Simulation summary

| Crystal | Symmetry | Case | Method | Remark | Result |
|---|---|---|---|---|---|
| dissociative electron capture by gaseous CHClI to give CClI⁻ and atomic hydrogen | - | - | B2GP-PLYP-D3(BJ)//ωB97X-D3(BJ) | not checked against measurements | reaction threshold energy from thermochemistry at 0 K 1.82 eV |
| a-In-Zn-O (cation ratio In:Zn = 1:3) | - | Zn atom (bonded to 4 O; 2.98 Å from the defect) at an O vacancy holding two H (charge 0; as two H on metals; the missing O was bonded to 3 In and 1 Zn; nearest metals In at 2.1 Å, Zn at 2.1 Å, In at 2.2 Å, In at 2.6 Å and Zn at 2.9 Å) | r2SCAN meta-GGA | such values missed their lab check; a learned potential made the glass | C_Q(⁶⁷Zn) 13.5 MHz; EFG asymmetry parameter η 0.57 |
| SiOCH, modeled as methylated amorphous SiO2 with 2.8 Si-CH3 and 1.4 OH per nm² | - | reaction O-H* + RuCp2 → O-Ru(C5H5)* + CpH (RuCp2 = bis(cyclopentadienyl)ruthenium) at a full inhibitor layer of acetic acid (bound by AcOH + OH* → C2H3O2* + H2O; 0.7 per nm²), 1.45 nm² supercell, gas pressure 10 Pa | transition-state theory on rev-vdW-DF2//r2SCAN+rVV10 | not checked against measurements; one patch of a glass that a learned potential made; the slab may have a lower form; with estimated vibrations | Arrhenius activation energy of the reaction from the adsorbed state at 250 °C 2.33 eV; log10(k/s⁻¹) from the adsorbed state at 250 °C -10.4; log10 of the reverse rate constant in s⁻¹ at 250 °C 6.9; E_A (Arrhenius) for volatile product desorption at 250 °C 1.33 eV; log10[k_des(product) (s⁻¹)] at 250 °C 5.8; log10 of the reactive sticking probability at 250 °C -24.0 |
| MgO | Fm-3m | N on O's site next to a vacancy of Mg, charge -2, spin 1/2, about C4v symmetry, nucleus: O with 6 Mg at 2.07 to 2.13 Å, 3.01 Å from the atom with the most spin, mean of 4 alike | r2SCAN on HSE06 geometries | - | ¹⁷O NQCC 0.36 MHz; integrated spin magnetization in the atom's Voronoi volume -0.002 electrons |
| HNMe2 adsorbed on a free monolayer of WS2 | - | coverage 0.72 per nm², intact | ωB97M-V//r2SCAN+rVV10 | not checked against measurements | adsorption energy, negative when adsorption is favourable -0.42 eV |
| the gas-phase silylation Nb(CH3)3Cl2 + Si2H6 → Nb(SiH3)(CH3)3Cl + SiH3Cl | - | - | PW6B95-D3(BJ)//ωB97X-D3(BJ) | not checked against measurements | reaction enthalpy ΔH_r (298 K) 68.7 kJ mol⁻¹ |
| a-WO3 surface (4.1 OH nm⁻²) representing the native oxide of tungsten | - | reaction [C4H12NSi]H* + HfCl4 → [C4H12NSi]HfCl3* + HCl at a full inhibitor layer of bis(dimethylamino)dimethylsilane (bound by SiMe2(NMe2)2 + 2 H* → SiC4H13N* + C2H7N; 2.0 per nm²), slab cell with a surface area of 1.46 nm² | HSE06-D3(BJ)//r2SCAN+rVV10 | not checked against measurements; from a constrained structure, not a true saddle; one patch of a glass that a learned potential made; other bonds change too; the products lie above the transition state; the reference layer relaxed to a lower form | apparent barrier (transition state vs. separated reactants) -0.30 eV |
| aqueous reaction in which F⁻ breaks the Ge-Ge bond of the Ge model cluster Ge(GeH3)2F-GeH3 | - | extra explicit waters: 3, etchant: 1 M, mechanism: associative | ωB97M-V/C-PCM//B3LYP-D4 | this method missed its lab check; ωB97M-V's barriers for Ge and SiGe are far above those from measured etch rates | largest free energy barrier at 25 °C measured from the reactants or any preceding minimum 115.2 kJ mol⁻¹; log10(k_Eyring/s⁻¹) per bond at 25 °C with 1 mol/L etchant -7.4 |
| the reaction CH3CC* → CH2CC* + H* on Si-terminated NbSi2(10-12) | - | - | r2SCAN+rVV10//rev-vdW-DF2 | not checked against measurements | reaction energy with each species adsorbed separately 0.21 eV |
| gas-phase dissociative electron attachment e⁻ + Ru(NMe2) → Ru + NMe2⁻ | - | - | CCSD(T)//ωB97X-D3(BJ) | not checked against measurements; an atom's spin-orbit lowering may be too small | reaction threshold energy from thermochemistry at 0 K 1.79 eV |
| a-In-Ga-O (cation ratio In:Ga = 3:1) | - | In atom (bonded to 5 O at 2.01 to 2.23 Å), quenched, defect-free, sample ID 4 | r2SCAN with semicore states | such values missed their lab check, which had only other elements; a learned potential made the glass | indium-115 quadrupolar coupling C_Q -303 MHz |
| bare TiN(100) | - | surface Ti atom (bonded to 5 N, and to O of the adsorbate; 0.1 Å below the adsorbate-free surface's top heavy atom; one of 4 alike) beside intact adsorbed Hf(OMe)4, coverage 0.86 per nm² | r2SCAN+rVV10 | - | shortest Ti–N bond length 2.02 Å; largest bond length d(Ti–N) 2.24 Å; Ti–O(ads) bond length 2.21 Å |
| Si(001)-(2×1):H surface (termination intact outside the sites involved) | - | band of the antisymmetric Si-H stretch of SiH3 bonded to Ge (4 modes per cell) at the reacting site after the step Si2H6(g) → SiH3* + SiH3* (at neighbouring atoms of two dimers in one row (bare Ge and bare Ge)), A_cell = 2.4 nm² | r2SCAN+rVV10 | the product may have lower forms | bond length averaged over the stretching bonds 1.485 Å; Cartesian IFC between the bonded atoms in the bond direction 16.7 eV/Å² |
| gas-phase reaction MoOCl3 + H2 → Mo(O)HCl2 + HCl | - | - | PBE0-D3(BJ) | not checked against measurements | enthalpy of activation at 298 K (one step, relative to separated reactants) 91.9 kJ mol⁻¹; entropy change from separated reactants to the transition state of one step (298 K, 1 bar) -117 J/(mol K) |
| Si dangling bond (backed by two Ge and one O) with added O near the interface of HfO2/SiO2 on Si0.75Ge0.25(001) strained to Si | - | in Si0.75Ge0.25, 0.4 Å from interface 4 (lower (001) face of Si0.75Ge0.25, against SiO2) | HSE06 hybrid DFT | one site in one model; the site was built around H, so may be tight; a lower structure may be missing; the passivant also bonds to other atoms; includes a wider rearrangement of the stack; not checked against measurements | energy change upon passivation, with atoms supplied by or released as O2 molecules and the Fermi energy at the center of the Si0.75Ge0.25 bandgap (negative when exothermic) -3.77 eV; passivation reaction energy (negative if exothermic) from H2O, releasing H2 (Fermi level at mid-gap of Si0.75Ge0.25) -1.16 eV |
| amorphous oxide with a metal composition of In:Ga:Zn = 3:1:2 | - | Zn atom (bonded to 4 O; 3.92 Å from the defect) at an O vacancy (charge +2; the missing O was bonded to 3 In and 1 Zn; nearest metals Zn at 1.9 Å, In at 2.3 Å, In at 2.4 Å, In at 2.6 Å and In at 3.4 Å) | r2SCAN meta-GGA | such values missed their lab check; a learned potential made the glass; includes a lasting rearrangement of the glass | C_Q(⁶⁷Zn) -30.3 MHz; EFG asymmetry parameter η 0.81 |
| bilayer of α-In2Se3-type Ga2Se3 (fourfold side up) on α-In2Se3-type Ga2Se3 (fourfold side down) sliding from AbBcA BaCcB to AbBcA CbAaC stacking | - | stacking written from the bottom layer up, anion sites capitalized | r2SCAN+rVV10 | not checked against measurements; the shear stress is rough | theoretical shear strength for interlayer slip 310 MPa |
| sinoite (disilicon dinitride oxide) | - | point defect N_O, net charge +1, S = 1 spin state, roughly Cs-symmetric | r2SCAN on HSE06 geometries | such values missed their lab check; HSE06, which gave the structure, may spread the hole too far; not corrected for spin contamination | ZFS parameter D (spin-spin only) 33522 MHz; magnitude of the zero-field splitting parameter E (spin-spin contribution only) 423 MHz |
| gaseous Mo(EtCp)(CO)2 | - | name: dicarbonyl(ethylcyclopentadienyl)molybdenum | binary-encounter-Bethe (BEB) theory on Hartree-Fock orbitals with an ωB97M-V threshold | not checked against measurements; its ionization threshold is unsure; Hartree-Fock's electronic state may differ from DFT's | σ_ion (total, electron impact, 8 eV) 0.132 Å²; σ_ion (total, electron impact, 10 eV) 0.984 Å²; σ_ion (total, electron impact, 12 eV) 2.38 Å²; σ_ion (total, electron impact, 15 eV) 4.49 Å²; σ_ion (total, electron impact, 20 eV) 9.39 Å²; σ_ion (total, electron impact, 30 eV) 17.3 Å² |
| substitutional Ga at a site 2.1 Å below the Cu(111) surface | - | - | rev-vdW-DF2 | - | vertical offset of Ga above the highest atoms of the clean substrate -2.05 Å; off-center displacement of Ga 0.01 Å; nearest-neighbor Ga–Cu distance 2.57 Å; net Bader charge of Ga 0.29 e; largest host-lattice atomic displacement u_max 0.05 Å |
| elemental cadmium (Cd) | #194 | 1/3[-12-10](10-11) slip | PBEsol on r2SCAN geometries | not checked against measurements | γ_us (normal relaxation only) 332 mJ/m² |
| Heusler LiAg2In | Fm-3m | (110) top surface, current along [1-10], single crystal with fully diffuse surfaces | r2SCAN + a Boltzmann size-effect model | not checked against measurements; its bulk resistivity comes from a calculation that missed its lab check | film resistivity ρ at t = 5 nm, T = 295 K 13.7 micro-ohm cm; film resistivity ρ at t = 10 nm, T = 295 K 10.7 micro-ohm cm; film resistivity ρ at t = 20 nm, T = 295 K 9.00 micro-ohm cm |
| TaN | P-6m2 | WC-type structure, in tension along [10-11], other stresses relaxed | r2SCAN meta-GGA | - | lateral strain ε_lat normal to the plane containing the load axis and [-12-10] at 1% longitudinal tensile strain -0.2 %; lateral strain ε_lat normal to the plane containing the load axis and [-12-10] at 2.5% longitudinal tensile strain -0.5 %; lateral strain ε_lat normal to the plane containing the load axis and [-12-10] at 5% longitudinal tensile strain -1.0 %; lateral strain ε_lat normal to the plane containing the load axis and [-12-10] at 7.5% longitudinal tensile strain -1.6 %; lateral strain ε_lat normal to the plane containing the load axis and [-12-10] at 10% longitudinal tensile strain -2.2 %; lateral strain ε_lat normal to the plane containing the load axis and [-12-10] at 11.7% longitudinal tensile strain -2.8 % |
| interstitial O atom near the interface of a Si4O5N2 layer on Si(001) | - | 1.0 Å into the Si from interface 2, bonded to 2 Si at charge 0, Fermi level at the VBM of Si, against O2 molecules | HSE06 hybrid DFT | one site in one model; not checked against measurements | defect formation energy in charge state 0 -4.00 eV |
| pair of neutral Br and Rb atoms in vacuum | - | for the lowest-energy unrestricted determinant found | scalar-relativistic r2SCAN | - | excess of α over β electrons at an interatomic distance of 0.8 Å 2; excess of α over β electrons at an interatomic distance of 0.9 Å 2; excess of α over β electrons at an interatomic distance of 1 Å 2; excess of α over β electrons at an interatomic distance of 1.1 Å 2; excess of α over β electrons at an interatomic distance of 1.2 Å 2; excess of α over β electrons at an interatomic distance of 1.3 Å 0.00 |
| gas-phase dissociative electron attachment e⁻ + PH2(OEt) → PH2 + OEt⁻ | - | - | PBE0-D3(BJ)//ωB97X-D3(BJ) | not checked against measurements | reaction threshold energy from thermochemistry at 0 K 1.70 eV |
| clean W(110) compared with amorphous SiO2 with an OH density of 4.1 nm⁻² | - | initial uptake of tricarbonyl(trimethylenemethane)ruthenium after the inhibitor trimethoxy(propyl)silane (100 Pa; a full layer wherever it stays), at 10 Pa precursor | transition-state theory on rev-vdW-DF2//r2SCAN+rVV10 (no better than guessing on published processes) | this method missed its lab check on sticking probabilities; first steps on ideal surfaces, not a film's selectivity; one patch of a glass that a learned potential made; the reference surface relaxed to a lower form; the slab has a lower form; this approach missed its lab check on selectivity | lg of the substrate-to-substrate uptake rate ratio, W(110) divided by SiO2, T = 150 °C -12.7 |
| aqueous-phase reaction of H2F3⁻ with GeH2(GeH3)-GeH3 (Ge cluster model) that breaks the Ge-Ge bond | - | reactants plus 3 explicit H2O, etchant conc. 1 M, direct non-adduct route | LC-ωPBE-D3(BJ)/SMD//B3LYP-D4 | this method missed its lab check; ωB97M-V's barriers for Ge and SiGe are far above those from measured etch rates | largest free energy barrier at 25 °C measured from the reactants or any preceding minimum 162.9 kJ mol⁻¹; log10(k_Eyring/s⁻¹) per bond at 25 °C with 1 mol/L etchant -15.7 |
| Mg_W point defect in suspended monolayer 2H-WSe2 | - | - | HSE06 hybrid DFT | a lower bound, as the guest's own compounds aren't counted; not checked against measurements | neutral defect formation energy under W-rich conditions, with μ_Mg referenced to hcp Mg 2.83 eV; neutral defect formation energy under Se-rich conditions, with μ_Mg referenced to hcp Mg 0.89 eV |
| Pca2₁ Hf0.5Zr0.5O2 with 6.25% Ba on cation sites, compensated by vacancies on 3.12% of O sites | - | zero stress, one Hf15Zr15Ba2O62 special quasirandom structure (SQS) | HSE06 hybrid DFT | - | mean static relative permittivity at constant strain 24.0; static k value along the long a-axis at fixed strain 22.0; strain-clamped static dielectric constant ε_bb 23.8; static dielectric constant parallel to the polarization axis c at constant strain 26.3 |
| β-trisilicon tetranitride | - | (C_N + C_Si) complex, charge 0, spin 1/2, on the N site with 3 Si at a mean 1.73 Å, about Cs symmetry, nucleus: C with 1 C at 1.55 Å and 2 Si at 1.86 Å, part of the defect and with the most spin | HSE06 hybrid DFT | - | ¹³C hyperfine A-tensor eigenvalue closest to zero 15.5 MHz; ¹³C hyperfine principal value A_2 (intermediate in magnitude) 16.3 MHz; ¹³C hyperfine tensor eigenvalue with the largest absolute value 227 MHz; core-polarization contribution to the ¹³C isotropic hyperfine coupling constant -81.8 MHz |
| F adsorbed on L1_2-Al3Lu(111) (one atom per surface cell) | - | A = 120 Å² per surface cell | PBEsol + Boltzmann transport | the same calculation in r2SCAN missed its lab check on pure metals | diffusivity of surface scattering, 1 - p (0 if perfectly specular) 0.654; thickness-normalized surface resistivity contribution, Δρ·t per surface, thick film 13.86 μΩ cm nm; diffuse electron scattering cross section per defect 3.8 Å²; Δ(ρt) relative to the clean surface, per defect per nm² 0.80 μΩ cm nm |